Within PBEsol, tungsten atoms randomly occupying aluminum lattice sites in aluminum [Fm-3m] (5.8 per 100 lattice sites) is found to have a shortest W–W distance of 2.72 Å, a minimum W–Al nearest-neighbor distance of 2.69 Å and a shortest Al–Al distance of 2.64 Å.